DFT results

Ga at the As site near the cation-terminated In₀.₅Ga₀.₅As(001) interface with Al₂O₃ on top, 2.6 Å into the In0.5Ga0.5As from interface 1, the upper cation-terminated (001) face of In0.5Ga0.5As against Al2O3, at a site bonded to 2 Ga + 2 In, Fermi level at the VBM of In0.5Ga0.5As, against α-Ga and grey As by r²SCAN (remark: one site in one model; includes a wider rearrangement of the stack; not checked against measurements) → defect formation energy in charge state -1 2.13 eV
clean rutile GeO₂(110) surface, etch step *GeF + HF(g) → *GeF-F + H (on 1 O) (HF splitting its H-F bond; once the site has reacted with 1 HF), 1.07 nm² cell by HSE06-D3(BJ)//r2SCAN+rVV10 (remark: not checked against measurements; sensitive to the slab's thickness) → E_ads of the reactant (negative if bound) -0.78 eV
molybdenum disilicide in I4/mmm, tetragonal, silicon-site hafnium (Hf_{Si}), rich limits set by the pure elements or spontaneous vacancies, ignoring other compounds by optB86b-vdW on r2SCAN geometries (remark: not checked against measurements; may not be converged with the cell's size) → solution energy of Hf under Mo-rich conditions, relative to bulk Hf 0.90 eV, solution energy of Hf under Si-rich conditions, relative to bulk Hf 1.59 eV
single Nb adatom at a type-A step edge (square microfacet) of Ru(0001) by transition-state theory on RPBE with PBEsol's prefactor (remark: the same calculation in r2SCAN+rVV10 missed its lab check on barriers) → jump rate per path over the step edge to the lower terrace at 25 °C 0.0097 s⁻¹, jump rate per path over the step edge to the lower terrace at 100 °C 7.4 s⁻¹, jump rate per path over the step edge to the lower terrace at 250 °C 14000 s⁻¹, jump rate per path over the step edge to the lower terrace at 400 °C 960000 s⁻¹
(0001) face of β-Si₃N₄ bearing 6.0 NH₂ and 6.0 NH per 100 Å², reaction N-SiH2Cl* + N → N-SiHCl* + NH (hydrogen abstraction by a radical; following N-H* + SiH2Cl2 → N-SiH2Cl* + HCl; the grafted Si is bonded to one NH of the surface), 1.50 nm² cell by r2SCAN+rVV10 (remark: not checked against measurements) → reaction energy from separated reactants to separated products 0.33 eV, reaction energy from isolated reactants to adsorbed products (before desorption) 0.09 eV, volatile by-product desorption energy 0.24 eV
CHN(CH)CHCHN* on Co/Si-terminated CoSi₂(110) by RPBE//rev-vdW-DF2 (remark: the same calculation in rev-vdW-DF2 missed its lab check) → formation energy referenced to gas-phase CH₄, NH₃ and H₂ 7.47 eV
hydroxylated wurtzite ZnO(0001), with 5.6 bridging OH per nm², reaction O-H* + SnBr4 → O-SnBr3* + HBr (first ligand exchange), 1.08 nm² cell by RPBE//r2SCAN+rVV10 (remark: r2SCAN+rVV10 missed its lab check on barriers; a higher saddle may lie on the way; the polar slab has an unscreened field; the saddle covers only a later part of the step; the saddle covers only part of the step; the saddle may be that of another motion) → reverse barrier height with respect to the products in their adsorbed state 0.09 eV
a-InGaZnO (In:Ga:Zn = 2:1:2), O atom (bonded to 3 In and 1 Zn; 2.87 Å from the defect) at an O vacancy (charge 0; the missing O was bonded to 2 Ga and 1 Zn; nearest metals Ga at 1.3 Å, Zn at 1.9 Å, Ga at 2.7 Å, Zn at 2.8 Å and In at 3.4 Å) by HSE06 on r2SCAN geometries (remark: such values missed their lab check; a learned potential made the glass; includes a lasting rearrangement of the glass; the sign means little, as η is near 1) → C_Q (e²qQ/h) of ¹⁷O 2.22 MHz
aluminum in Fm3̄m, cubic, Ir_Al at the 1/2⟨110⟩ edge dislocation, Burgers vector 1/2⟨110⟩, line along ⟨112⟩, glide plane (111), one defect per 9.8 Å of line by GGA-PBEsol (remark: the same calculation in r2SCAN missed its lab check) → defect–dislocation binding energy, positive for attraction 0.29 eV
aqueous Ti(OH)₃-OTi(OH)₃ + F⁻ reaction (Ti–O cleavage, TiO₂ cluster model), 1 further explicit water, etchant at 1 mol/L, an alternative to the lowest path found, a path on which the metal first binds the new group by ωB97M-V/SMD//B3LYP-D4 (remark: this method missed its lab check; the metal has fewer neighbors than in many solids, so may react far more easily than its film; the metal may hold too few waters; with so few waters the barrier may be far off; ωB97M-V's barriers on metals are below measured ones; forms with a further bridge, which can be much lower, were left out) → Δ‡G at 25 °C (greatest increase from the reactants or any preceding local minimum) 56.0 kJ/mol
O vacancy with added N near the SiO₂/GaN(11̄00) interface, 0.7 Å into the amorphous SiO2 from interface 1 by r²SCAN (remark: one site in one model; includes a wider rearrangement of the stack; not checked against measurements) → energy gain on capture of a free N atom (positive if bound) without change of the charge state 0 4.52 eV, binding energy (BE) relative to gas-phase atomic N (EF − E_VBM = 0 in GaN, positive means bound) 3.86 eV, binding energy relative to an isolated N atom with the Fermi level at midgap of GaN (positive = bound) 4.59 eV, binding energy with respect to free atomic nitrogen for a Fermi level at the GaN conduction-band edge (positive means favourable) 5.77 eV
Mn6 cluster adsorbed on clean GaAs(110), lowest form found, unreacted with the surface by rev-vdW-DF2 (remark: the same calculation in r2SCAN+rVV10 missed its lab check; a larger cell may hold a lower, longer shape; rests on an intact structure that is metastable against reacting with the surface; its magnetic state differs between methods; the flat form isn't level) → Eb = [n E_adatom/slab − E_cluster/slab − (n − 1) E_slab]/n 0.37 eV, dissociation energy for loss of one atom as an isolated adatom 0.75 eV, binding energy per atom relative to free atoms (positive = bound) 2.51 eV, fragmentation energy, N → 3 + 3 atoms, both fragments adsorbed 0.23 eV
reduction half-reaction [VOF(OH)(H₂O)₃]⁺ + e⁻ → [VOF(OH)(H₂O)₃] in water by PBE0-D3(BJ)/SMD//B3LYP-D4 with 12 explicit outer waters (remark: the method's mean absolute error on like measurements is 0.19 V; a structure keeps a stray imaginary mode) → standard half-cell reduction potential versus SHE 0.99 V
V_O+H near the interface of Al₂O₃ and In-terminated InP(001), 0.1 Å into the amorphous Al2O3 from interface 1, the upper cation-terminated (001) face of InP against Al2O3 by HSE (remark: one site in one model; one charge is only metastable; includes a wider rearrangement of the stack; this method missed its lab check) → Et − Ev (+1/0), InP 1.45 eV, Et − Ev (0/-1), InP 1.64 eV
intermediate of the gas-phase ligand exchange Rh(hfac)(CO)2 + AlCl3 → RhCl(CO)2 + Al(hfac)Cl2, singlet, with both the old and the new bonds; hfac: hexafluoroacetylacetonate by ωB97X-D3(BJ) → S_rel (298 K, 1 bar, separated reactants as zero) -170.5 J/(mol K), sum of Hirshfeld charges on the atoms of the first reactant 0.17 e
hydroxylated α-cristobalite SiO₂(101) (single silanols, 4.9 OH/nm²), band of the Hf-N stretch of N bonded to two C and Hf (mixed with the skeletal bend at N bonded to two C and Hf; rock of CH3 bonded to N; 2 modes per cell) at the reacting site after the step Ge-O-H* + Hf(NMe2)4 → Ge-O-Hf(NMe2)3* + HNMe2 (earlier: GeCl4 binds at O-H and loses Cl as HCl, then H2O replaces the grafted group's Cl with OH, releasing HCl (three times)), 1.6 nm² cell by GGA-PBEsol (remark: not checked against measurements; the product may have lower forms) → absolute IR intensity A per cell (E-field perpendicular to the surface) 1.7 km/mol